At the HSE06 ΔSCF on r2SCAN geometries level, an O atom (neighbours Zn at 1.88 Å (which has 3 O), Zn at 2.05 Å (5 O), In at 2.07 Å (4 O); H at 2.26 Å; 2.26 Å from the defect) at an O vacancy with one H 3.8 Å away (charge -1; as H on metal; the missing O was bonded to 1 Ga and 2 Zn; the metals nearest to the vacant site are In at 1.6 Å, In at 1.8 Å, Zn at 1.9 Å, Zn at 3.5 Å and In at 3.6 Å) in amorphous InGaZnO_x (In/Ga/Zn molar ratio 5/1/3) (remark: not checked against measurements; a learned potential made the glass; it may ionize in a larger cell; metals trap two of the electrons, and in HSE06 such forms are almost never as stable as charge +1; without the cell's charged background, about 0.2 eV higher per unit of positive charge) shows a core-level O 1s binding-energy shift (relative to its element's mean in the defect-free film) of -1.54 eV.
At the optB88-vdW//rev-vdW-DF2 level, MoBr4 adsorbed on Si-terminated tetragonal MoSi2(112) precovered with 7.3 H per nm² (1.24 nm² cell) (remark: the same calculation in rev-vdW-DF2 missed its lab check on clean surfaces; the surface itself rearranges; the layer rearranges into a higher form than its reference, and a lower one may exist; it may split as it lands) shows a change in adsorption energy from the clean surface (positive if weaker) of 1.23 eV.
According to transition-state theory on rev-vdW-DF2 on r2SCAN+rVV10 geometries, one NH3 molecule in SiN:H (Si-rich, amorphous, H content 13 at.%, model Si52N56H16) (remark: not checked against measurements; the glass is a bond-switching model; for the intact gas, which may also react with the glass; uncertain by an order of magnitude or more; a real film may be far more permeable; in some cells the gas only turns or shifts at the saddle, or a lower path may be missing, or the gas reacts beyond the saddle, or one of the path's saddles is unconfirmed, so the barrier may be too low) has a log10 of the permeability in mol/(m s Pa) (dilute gas, 200 °C, median over 5 cells) of -53.2 and a log10 of the permeability in mol/(m s Pa) (dilute gas, 400 °C, median over 5 cells) of -42.3.
According to HSE06-D3(BJ)//r2SCAN+rVV10, the reaction N2H4 → NHNH2* + H* (dissociative adsorption) on clean GaAs(110) (1.35 nm² simulation cell) (remark: not checked against measurements) has an adsorption energy before reaction (negative if bound) of -1.44 eV and a reaction energy (from the separated reactants to the product) of -0.50 eV.
At the r2SCAN+rVV10//rev-vdW-DF2 level, the surface reaction IrH(PF3)4_ads → Ir(PF3)4_ads + H_ads on Ir(111) with 1.9 × 10¹⁴ cm⁻² of preadsorbed PF3 (periodic surface cell of 1.61 square nanometres) (remark: the same calculation in rev-vdW-DF2 missed its lab check on clean surfaces' barriers; an adsorbed state may be short-lived; only a state on top of the layer, and a chemisorbed one may have been missed; no saddle, as the path falls straight to the products; further bonds break past the saddle; the top lies below the separated reactants or products) shows an energy of the proposed path's top above the adsorbed reactant of -0.15 eV.
According to detailed balance with unit sticking on RPBE//rev-vdW-DF2, CpH adsorbed on Al-terminated Ni2Al3(10-11) (remark: the same calculation in rev-vdW-DF2 missed its lab check on binding energies) has a log10 of the desorption rate constant in s⁻¹ (200 °C) of 7.6, a log10 of the desorption rate constant in s⁻¹ (300 °C) of 9.4 and a log10 of the desorption rate constant in s⁻¹ (400 °C) of 10.6.
At the r2SCAN+rVV10//rev-vdW-DF2 level, the surface reaction WO2F2_ad → WO2F_ad + F_ad on Si-terminated WSi2(112) (tetragonal phase) in the presence of 4.8 coadsorbed O per nm² (periodic surface cell of 1.24 square nanometres) (remark: the same calculation in rev-vdW-DF2 missed its lab check on clean surfaces' barriers; the barrier may be too high, as the path starts above the reactants' lowest state; the saddle has no imaginary mode on a rigid slab; the surface itself rearranges; any barrier to entering the layer is left out) shows an energy of the transition state relative to the gas-phase reactant of -3.31 eV.
At the RPBE//rev-vdW-DF2 level, the surface step Ru(acac)2(CO)2* → Ru(acac)2(CO)* + CO* on a slab of Ru(0001) carrying 7.5 preadsorbed O atoms per nm² (1.59 nm² cell, acac: acetylacetonate) (remark: the reactant is unbound in this method, so this means little) shows an activation barrier from the adsorbed reactant of 0.44 eV.
According to r2SCAN with HSE06 band edges, Na on Ta's site in ferroelectric LiTaO3 (space group R3c) (in the growth that favours it most, with chemical potentials relative to the elements of -2.69 eV for Na and -8.51 eV for Ta) (remark: not checked against measurements) has a formation energy with Fermi level at valence band top (charge 0) of 6.74 eV.
According to r2SCAN ΔSCF on r2SCAN+rVV10 geometries, a Hf atom (bonded to 4 N, and to 2 Pt of the surface) of intact adsorbed Hf(NMe2)4 on bare Pt(111) surface (surface concentration Γ = 0.94 nm⁻²) (remark: its lab check passed, but had no case like this; its calibration, in a metal, may not carry over; less sure for a transition metal in a compound) has a core-level Hf 4f7/2 binding energy (from the Fermi level, calibrated to one measured line) of 15.18 eV.
At the transition-state theory on PBEsol with r2SCAN+rVV10's prefactor level, Cr/W(110) (single adatom) (remark: the same calculation in r2SCAN+rVV10 missed its lab check on barriers; functionals disagree on its spin) shows a rate per path of hopping in the easiest direction (25 °C) of 3800 s⁻¹, a rate per path of hopping in the easiest direction (100 °C) of 230000 s⁻¹, a rate per path of hopping in the easiest direction (250 °C) of 2.5e+07 s⁻¹ and a rate per path of hopping in the easiest direction (400 °C) of 3.3e+08 s⁻¹.
According to ωB97M-V//ωB97X-D3(BJ), the gas-phase dissociation NbCl5(thf)⁻ → NbCl4(thf)⁻ + Cl (thf: tetrahydrofuran) (remark: not checked against measurements; far from the other functionals) has a dissociation energy at 0 K of 3.55 eV.
According to PBEsol ΔSCF on r2SCAN+rVV10 geometries, a surface Co atom (bonded to 7 Si, and to Ni of the adsorbate; 0.5 Å below the adsorbate-free surface's top heavy atom) beside intact adsorbed NiCp2 on clean Si-Co-Si trilayer-terminated CoSi2(111) (surface concentration Γ = 0.91 nm⁻²) (remark: its lab check passed, but had no case like this; partly dissociated, with a bond stretched by over 18%; its calibration, in a metal, may not carry over) has a core-level Co 2p3/2 binding energy (from the Fermi level, calibrated to one measured line) of 778.33 eV.
According to r2SCAN+rVV10, a bilayer of H-MoSTe (S-Mo-Te from the bottom) with its upper layer shifted 5/12 of the cell's long diagonal from AbA AbA stacking (sites lettered from the bottom, anions in capitals, AbA BcB is at 1/3) (remark: not checked against measurements; rough, as the gap is nearly or fully closed) has an energy relative to AbA BcB stacking of 11.67 meV per unit cell, an interlayer spacing between the facing atomic planes of 3.347 Å and an electrostatic potential step (vacuum above minus below) of 2596.4 mV.
At the r2SCAN+rVV10 level, the ligand transfer F* + Al(CH3)3 → CH3* + AlF(CH3)2, which hands CH3 to a top Sc atom (originally bonded to 5 F) on ScF3(100) at its fivefold site (in-plane supercell area: 1.62 nm2) (remark: this method missed its lab check on barriers; a lower path may exist; no saddle was found) shows an activation barrier (from the adsorbed state) of 2.63 eV.
At the r2SCAN+rVV10 level, the reaction S-S + CH3OH → S-OCH3 + H-S of one molecule with one S-S bond in non-crystalline GeS2 (for the bond that gave the lowest TS in the search) (remark: barely checked against measurements; a learned potential made the glass; probably about 0.2 eV too low, to judge by coupled cluster on molecules; a higher saddle may lie on the way) shows an activation barrier (from the molecule's lowest state beside the bond) of 2.34 eV.